Calculated properties

compound & symmetry & case & method & result \\
\hline
orthorhombic CrAlO$_2$Cl$_2$ & Pmm2 & -1.5% [010] uniaxial strain & rev-vdW-DF2 & net moment 0.50 μB/atom \\
monoclinic Ge$_2$COS & Cc & under biaxial strain of +0.75% in the (001) plane & PBE & hole mass (harmonic mean over directions) 1.648 m_e; energy relative to the unstrained cell 0.588 meV/atom; mean in-plane stress, positive in tension 0.838 GPa \\